rev-vdW-DF2 predicts that AlBN2 (Pmmn) (at 6 GPa) has a longest distance from B to its first shell of neighbours of 1.535 Å and a change in volume of -8.742 %. DFT (PBEsol) gives Ni4SiGe3 (Pm) (+2% biaxial strain in the (100) plane) a density of states within about 0.2 eV of the Fermi level of 0.313 states/eV per atom and a mean in-plane stress, positive in tension of 4.019 GPa.